First-principles data

We ran r2SCAN on CsLiCl₂ [P4/nmm] and found that its average volume per atom is 28.5 A^3/atom.